hybrid DFT (HSE06) run on V3CrSnTe8 (R3m), neutral Te-site vacancy (next to 1 Cr, 1 Sn and 2 V), periodic cell with 26 atoms finished: net spin moment of the cell = 18 μB, largest spin moment on one atom = 3.565 μB
r2SCAN+SOC run on ZrPtIn (F-43m), neutral In-site vacancy, periodic cell with 24 atoms finished: density of states within about 0.4 eV of the Fermi level = 1.042 states/eV per atom